Calculations on vacancy-compensated Ca-doped Pca2₁ Hf<sub>0.5</sub>Zr<sub>0.5</sub>O<sub>2</sub>, Ca on 3.12% of cation sites and vacancies on 1.56% of O sites (biaxially strained (+3%) (111) film, one Zr<sub>16</sub>Hf<sub>15</sub>CaO<sub>63</sub> special quasi-random supercell, monodomain state, direction 1 the long axis and direction 3 the polar axis, with P measured from fluorite) with r2SCAN+rVV10 (remark: not checked against measurements) yield a stress-form piezoelectric constant (e33) of -1.27 C/m2, a stress-form piezoelectric constant (e31) of -2.64 C/m2, a stress-form piezoelectric constant (e32) of -1.98 C/m2, a stress-form piezoelectric constant (e15) of -0.40 C/m2 and a stress-form piezoelectric constant (e24) of 0.82 C/m2.

Calculations on Ce-substituted Pca2₁ Hf<sub>0.5</sub>Zr<sub>0.5</sub>O<sub>2</sub>, 9.38% of cation sites (stress-free, one Zr<sub>15</sub>Hf<sub>14</sub>Ce<sub>3</sub>O<sub>64</sub> SQS, monodomain, 1 = long axis, 3 = polarization direction with fluorite as the nonpolar reference) with PBEsol (remark: not checked against measurements) yield a stress-form piezoelectric constant (e33) of -1.53 C/m2, a stress-form piezoelectric constant (e31) of -1.40 C/m2, a stress-form piezoelectric constant (e32) of -1.49 C/m2, a stress-form piezoelectric constant (e15) of -0.18 C/m2 and a stress-form piezoelectric constant (e24) of 0.73 C/m2.

With PBEsol, we obtain for vacancy-compensated Er-doped Pca2₁ ZrO<sub>2</sub>, Er on 6.25% of cation sites and vacancies on 1.56% of O sites (biaxially strained (+2%) (001) film, one Zr<sub>30</sub>Er<sub>2</sub>O<sub>63</sub> special quasi-random supercell, monodomain state, direction 1 the long axis and direction 3 the polar axis, with P measured from fluorite) (remark: not checked against measurements) a stress-form piezoelectric constant (e33) of -1.97 C/m2, a stress-form piezoelectric constant (e31) of -2.50 C/m2, a stress-form piezoelectric constant (e32) of -1.94 C/m2, a stress-form piezoelectric constant (e15) of -0.49 C/m2 and a stress-form piezoelectric constant (e24) of 0.58 C/m2.

Calculations on Zn/Zr co-substituted wurtzite AlN with cation-site fractions of 4.17% Zn and 4.17% Zr (stress-free, Al<sub>44</sub>Zn<sub>2</sub>Zr<sub>2</sub>N<sub>48</sub> SQS supercell, one configuration, monodomain) with LDA (remark: not checked against measurements) yield a stress-form piezoelectric constant (e33) of 1.80 C/m2, a stress-form piezoelectric constant (e31) of -0.68 C/m2, a stress-form piezoelectric constant (e15) of -0.37 C/m2 and a clamped-film piezoelectric coefficient e<sub>31</sub>,f of -1.32 C/m2.

With r2SCAN, we obtain for vacancy-compensated In-doped Pca2₁ ZrO<sub>2</sub>, In on 6.25% of cation sites and vacancies on 1.56% of O sites (biaxially strained (+2%) (111) film, one Zr<sub>30</sub>In<sub>2</sub>O<sub>63</sub> special quasi-random supercell, monodomain state, direction 1 the long axis and direction 3 the polar axis, with P measured from fluorite) (remark: not checked against measurements) a stress-form piezoelectric constant (e33) of -1.42 C/m2, a stress-form piezoelectric constant (e31) of -2.83 C/m2, a stress-form piezoelectric constant (e32) of -2.11 C/m2, a stress-form piezoelectric constant (e15) of -0.37 C/m2 and a stress-form piezoelectric constant (e24) of 0.69 C/m2.

Calculations on Ti-substituted Pca2₁ HfO<sub>2</sub>, 6.25% of cation sites (biaxially strained (+3%) (111) film, one Hf<sub>30</sub>Ti<sub>2</sub>O<sub>64</sub> special quasi-random supercell, monodomain state, direction 1 the long axis and direction 3 the polar axis, with P measured from fluorite) with LDA (remark: not checked against measurements; linear only in small strains) yield a stress-form piezoelectric constant (e33) of -2.13 C/m2, a stress-form piezoelectric constant (e31) of -3.75 C/m2, a stress-form piezoelectric constant (e32) of -2.51 C/m2, a stress-form piezoelectric constant (e15) of -0.80 C/m2 and a stress-form piezoelectric constant (e24) of 0.71 C/m2.

Calculations on Be/Zr co-substituted wurtzite AlN with cation-site fractions of 8.33% Be and 8.33% Zr (stress-free, Al<sub>40</sub>Be<sub>4</sub>Zr<sub>4</sub>N<sub>48</sub> SQS supercell, one configuration, monodomain) with LDA (remark: not checked against measurements) yield a stress-form piezoelectric constant (e33) of 2.20 C/m2, a stress-form piezoelectric constant (e31) of -0.73 C/m2, a stress-form piezoelectric constant (e15) of -0.35 C/m2 and a clamped-film piezoelectric coefficient e<sub>31</sub>,f of -1.66 C/m2.

With PBEsol, we obtain for wurtzite GaN with Gd on 8.33% of the cation sites ((0001) film at -2% biaxial strain, one quasi-random Ga44Gd4N48 cell, single domain) (remark: not checked against measurements) a stress-form piezoelectric constant (e33) of 0.66 C/m2, a stress-form piezoelectric constant (e31) of -0.62 C/m2, a stress-form piezoelectric constant (e15) of -0.42 C/m2 and a clamped-film piezoelectric coefficient e<sub>31</sub>,f of -0.84 C/m2.

With PBEsol, we obtain for Hf<sub>0.5</sub>Zr<sub>0.5</sub>O<sub>2</sub>, polar orthorhombic phase (Pca21) (biaxially strained (-1%) (001) film, one Hf<sub>16</sub>Zr<sub>16</sub>O<sub>64</sub> special quasi-random supercell, monodomain state, direction 1 the long axis and direction 3 the polar axis, with P measured from fluorite) (remark: not checked against measurements) a stress-form piezoelectric constant (e33) of -1.14 C/m2, a stress-form piezoelectric constant (e31) of -1.15 C/m2, a stress-form piezoelectric constant (e32) of -1.57 C/m2, a stress-form piezoelectric constant (e15) of -0.13 C/m2 and a stress-form piezoelectric constant (e24) of 0.80 C/m2.

Calculations on polar orthorhombic (Pca21) ZrO2 with Sn on 6.25% of the cation sites (stress-free, one quasi-random Zr30Sn2O64 cell, single domain, axis 1 the long one and 3 along the polarization as counted from fluorite) with PBEsol (remark: not checked against measurements) yield a stress-form piezoelectric constant (e33) of -1.87 C/m2, a stress-form piezoelectric constant (e31) of -2.19 C/m2, a stress-form piezoelectric constant (e32) of -2.00 C/m2, a stress-form piezoelectric constant (e15) of -0.34 C/m2 and a stress-form piezoelectric constant (e24) of 0.67 C/m2.

With r2SCAN, we obtain for Mg/Ti co-substituted wurtzite AlN with cation-site fractions of 8.33% Mg and 8.33% Ti ((0001) monodomain film, in-plane biaxial strain 0%, a single quasi-random Al<sub>40</sub>Mg<sub>4</sub>Ti<sub>4</sub>N<sub>48</sub> configuration) (remark: not checked against measurements) a stress-form piezoelectric constant (e33) of 1.77 C/m2, a stress-form piezoelectric constant (e31) of -0.57 C/m2, a stress-form piezoelectric constant (e15) of -0.25 C/m2 and a clamped-film piezoelectric coefficient e<sub>31</sub>,f of -1.22 C/m2.

With PBEsol, we obtain for polar orthorhombic (Pca21) HfO2 with La on 3.12% of the cation sites, Al on 3.12% of the cation sites and compensating vacancies on 1.56% of the O sites (stress-free, one quasi-random Hf30LaAlO63 cell, single domain, axis 1 the long one and 3 along the polarization as counted from fluorite) (remark: not checked against measurements) a stress-form piezoelectric constant (e33) of -1.50 C/m2, a stress-form piezoelectric constant (e31) of -1.40 C/m2, a stress-form piezoelectric constant (e32) of -1.52 C/m2, a stress-form piezoelectric constant (e15) of -0.20 C/m2 and a stress-form piezoelectric constant (e24) of 0.53 C/m2.

With r2SCAN, we obtain for Li/In co-substituted wurtzite ZnO with cation-site fractions of 25% Li and 25% In (stress-free, Zn<sub>24</sub>Li<sub>12</sub>In<sub>12</sub>O<sub>48</sub> SQS supercell, one configuration, monodomain) (remark: not checked against measurements) a stress-form piezoelectric constant (e33) of 1.84 C/m2, a stress-form piezoelectric constant (e31) of -0.65 C/m2, a stress-form piezoelectric constant (e15) of -0.51 C/m2 and a clamped-film piezoelectric coefficient e<sub>31</sub>,f of -2.03 C/m2.

Calculations on gallium-doped wurtzite Al<sub>0.75</sub>Sc<sub>0.25</sub>N (16.7% of cation sites) ((0001) monodomain film, in-plane biaxial strain +1%, a single quasi-random Al<sub>28</sub>Sc<sub>12</sub>Ga<sub>8</sub>N<sub>48</sub> configuration) with r2SCAN (remark: not checked against measurements) yield a stress-form piezoelectric constant (e33) of 2.23 C/m2, a stress-form piezoelectric constant (e31) of -0.60 C/m2, a stress-form piezoelectric constant (e15) of -0.20 C/m2 and a clamped-film piezoelectric coefficient e<sub>31</sub>,f of -1.74 C/m2.

With LDA, we obtain for wurtzite AlN with O on 6.25% of the anion sites and compensating vacancies on 2.08% of the cation sites (stress-free, Al47N45O3 cell, single domain) (remark: not checked against measurements) a stress-form piezoelectric constant (e33) of 1.60 C/m2, a stress-form piezoelectric constant (e31) of -0.71 C/m2, a stress-form piezoelectric constant (e15) of -0.37 C/m2 and a clamped-film piezoelectric coefficient e<sub>31</sub>,f of -1.22 C/m2.

Calculations on wurtzite AlN with Y on 8.33% of the cation sites ((0001) film at -3% biaxial strain, one quasi-random Al44Y4N48 cell, single domain) with LDA (remark: not checked against measurements) yield a stress-form piezoelectric constant (e33) of 1.25 C/m2, a stress-form piezoelectric constant (e31) of -0.84 C/m2, a stress-form piezoelectric constant (e15) of -0.64 C/m2 and a clamped-film piezoelectric coefficient e<sub>31</sub>,f of -1.26 C/m2.